Calculated properties

DFT (PBE) run on RuPtO4(100) surface in #65, 6.4 Å thick finished: surface energy σ = 1.13 J/m²